Zr2Br5Cl3 (space group P1) | PBE+D3(BJ) | ZrCl4–ZrBr4 mixing energy (P2/c endmembers as reference) 2.618 meV per atom